Q: What does mBJ give for monoclinic Lu2C2N4O (space group C2/c)?
A: The theoretical direct gap E_g,dir is 5.079 eV.